DFT results

pseudomorphic cobalt on platinum (100) by r2SCAN+rVV10 → biaxial misfit strain relative to bcc (100) at equal atomic volume (tensile positive) 0.5 %
gaseous Ir(O)H⁻, doublet, anion of: hydridooxoiridium by B2GP-PLYP-D3(BJ)//ωB97X-D3(BJ) → E_elec(S = 3/2) − E_elec(S = 1/2) 0.59 eV
Th at the coincidence interface of Ir(111) with N-terminated WC-type TaN(0001), substituting on the most compressed Ir site, one solute atom per 1.02 nm², matched at 16:13 surface cells, rotated by 13.9°, TaN strained by 2.7% and 2.7% by r²SCAN (remark: not checked against measurements; an idealized interface, with no sites tried inside the TaN; the solute relaxes over 1 Å off that site) → E_seg vs. substitutional solute in bulk Ir (E_seg < 0: segregation favored) -2.89 eV
the gas-phase dissociation Cu(acac)(CO)⁻ → Cu(CO) + acac⁻, acac: acetylacetonato by ωB97M-V//ωB97X-D3(BJ) (remark: not checked against measurements; the ion is at best metastable) → D(0 K) 1.73 eV
amorphous In-Zn oxide (In:Zn = 1:1), O atom (bonded to 3 In and 1 Zn; 3.00 Å from the defect) at an O vacancy holding two H (charge 0; as two H on metals; the missing O was bonded to 3 In and 1 Zn; nearest metals Zn at 1.9 Å, In at 2.1 Å, In at 2.2 Å, In at 2.7 Å and Zn at 3.2 Å) by LAK on r2SCAN geometries (remark: such values missed their lab check; a learned potential made the glass) → ¹⁷O quadrupolar coupling constant C_Q -2.61 MHz
free-standing HfO2 slab (parent phase: tetragonal P42/nmc, orientation: (112), cation layers: 8), indexed on a 3.6 × 3.6 × 5.2 Å cell, with 1 HCl taken up on each face per 36 Å² cell by r2SCAN+rVV10 (remark: not checked against measurements; it may have no barrier to the lower form; only metastable) → mean cation q_Bader (cation layer 1 from the surface, two-face average) 2.61 e, mean cation q_Bader (cation layer 2 from the surface, two-face average) 2.64 e, mean cation q_Bader (cation layer 3 from the surface, two-face average) 2.68 e, mean cation q_Bader (cation layer 4 from the surface, two-face average) 2.67 e
HfI4 adsorbed on TiN(111) with a full monolayer of O at the next N lattice sites and 1/3 ML H bonded to the O, coverage 1.08 per nm², intact by rev-vdW-DF2 (remark: an idealized termination) → shortest Hf-O bond length between adsorbate and surface 2.03 angstrom
gaseous WO2Br2, name: dibromodioxotungsten by B2GP-PLYP-D3(BJ)//ωB97X-D3(BJ) (remark: not checked against measurements; spin-contaminated) → vertical ionization potential 11.78 eV
Si vacancy with added 4 H near the interface of nitrided SiO2 on 4H-SiC(11-20), 2.2 Å into the 4H-SiC from interface 1 by HSE (remark: one site in one model) → net spin moment of the cell at charge +2 0.00 Bohr magnetons
gas-phase reaction CH3C(O)OH + cyclo[OSiH2OSiH2OSiH2] → CH3C(O)OSiH2OSiH2OSiH2OH, second reactant: a molecular model of a siloxane ring of three Si; surface modeled: silica by PBE0-D3(BJ)//ωB97X-D3(BJ) (remark: not checked against measurements) → Δ‡H at 298 K (singlet PES, referenced to separated reactants) 44.4 kJ/mol
TiCl4(ads) on freestanding ML-MoS2, coverage 0.72 per nm², intact by rev-vdW-DF2//r2SCAN+rVV10 (remark: not checked against measurements) → adsorption energy (negative if bound) -0.40 eV
reaction SiN(C(CH3)(NCH3))(CH3)* → Me-amd* + Si* on Ni/Si-terminated NiSi(111), Me-amd: N,N'-dimethylacetamidinate by rev-vdW-DF2 (remark: this method missed its lab check; the surface itself rearranges) → E_TS − E_IS, with the adsorbed reactant as initial state 0.66 eV
Cu atom dissolved interstitially in amorphous HfSiO4, mean over cells' lowest sites by PBEsol on r2SCAN geometries (remark: not checked against measurements; a learned potential made the glass; a charge between them is left out, as it didn't stay on the guest) → transition level (+/-) above E_v 3.22 eV
gaseous SF5CF2 by ωB97M-V//ωB97X-D3(BJ) (remark: not checked against measurements) → adiabatic ionisation energy 8.97 eV
otherwise clean 2×1-reconstructed Si(001) under an in-plane strain of −1.5%, reaction SiH2* → SiH* + H* (decomposition of an adsorbed fragment; the group's H moves to a surface Si atom that is two bonds from its site) bridging the two atoms of one dimer (Si and Si), 2.29 nm² cell by r2SCAN+rVV10 (remark: this method missed its lab check on barriers; the path was followed in a higher electronic state) → activation energy E_a 1.08 eV, activation energy for the back reaction 0.99 eV
(334)[1-10] symmetric tilt CSL boundary (Σ = 17) in B1-phase MgO by r²SCAN → closest Mg-Mg contact distance 2.57 angstrom, minimum Mg–O interatomic distance 1.96 angstrom, closest O-O contact distance 2.59 angstrom
perovskite-structured PbTiO3, (001) film at +3% biaxial strain, space group Amm2, pseudocubic axes a ≤ b by LDA (remark: not checked against measurements; functionals give different space groups; the cell is polar, so this may be a frozen ferroelectric's response) → ionic polarization calculated from formal charges 54.3 μC/cm2
aqueous PO(OH)2-OPO(OH)2 + H3O⁺ reaction (acid hydrolysis of the P–O bond, cluster model of phosphosilicate glass), 3 further explicit waters, etchant at 1 mol/L, associative path by ωB97M-V/C-PCM//B3LYP-D4 (remark: this method missed its lab check; the change with temperature is unreliable; probably too high, as the hydronium must stay beside the bond) → log10 of the pseudo-first-order Eyring rate constant per bond in s⁻¹ at 80 °C and 1 mol/L etchant -0.4, log10 of the pseudo-first-order Eyring rate constant per bond in s⁻¹ at 160 °C and 1 mol/L etchant 0.1
P–O bond cleavage in PH(O)(OCH2CH3)-OCH2CH3 via acid hydrolysis with H3O⁺ in water, 3 further explicit waters, etchant at 1 mol/L, associative path by LC-ωPBE-D3(BJ)/SMD//B3LYP-D4 (remark: this method missed its lab check; a structure keeps a stray imaginary mode; probably too high, as the hydronium must stay beside the bond) → relative free energy of the product complex (PC) at 25 °C, with the sum of the isolated reactants set to zero 15.2 kJ/mol
amorphous In-Ga-Zn oxide (In:Ga:Zn = 3:1:2), In atom (bonded to 5 O at 2.03 to 2.40 Å), defect-free, quenched sample 1 by LAK on r2SCAN geometries (remark: such values missed their lab check, which had only other elements; a learned potential made the glass) → ¹¹⁵In C_Q -355 MHz
F2 adsorbed on Ru(0001), with a quarter layer of O in hcp hollows (2×2), coverage 0.99 per nm², reacted: split into 2 × F (on Ru), 1 F-F bond opened by rev-vdW-DF2 (remark: not checked against measurements) → reactive adsorption energy relative to the gas-phase molecule (negative = exothermic) -6.03 eV
H2 adsorbed on Rh(111) by RPBE//rev-vdW-DF2 (remark: the same calculation in rev-vdW-DF2 missed its lab check) → adsorption energy E_ads (negative = bound) -0.22 eV
an isolated pair of neutral C and Zr atoms, lowest electronic state found, head-on collision, by centre-of-mass energy by scalar-relativistic CCSD(T) (remark: not checked against measurements; less sure, as one determinant describes the pair poorly) → classical turning point at 100 eV 0.814 angstrom
the gas-phase dissociative ionization e⁻ + GeH3Br → GeH3 + Br⁺ + 2 e⁻ by r2SCAN-D4//ωB97X-D3(BJ) (remark: not checked against measurements) → thermochemical threshold E_th(0 K) 15.29 eV